Calculated properties

crystal & space group & system & method & remark & ¹⁷⁷Hf isotropic hyperfine parameter a_iso [MHz] & ¹⁷⁷Hf anisotropic hyperfine parameter b (A∥ = a + 2b) [MHz] \\
\hline
HfO2 & Pca21 & F on O's site next to Ti on Hf's site, charge -1, spin 1, on the O site with 3 Hf at a mean 2.10 Å, about C1 symmetry, nucleus: Hf with 7 O at 2.06 to 2.23 Å, 3.32 Å from the atom with the most spin & PBEsol on HSE06 geometries & hardly checked against measurements for such a metal; the electron may be partly the host's own; the isotropic part lacks core polarization & 4.17 & -0.34 \\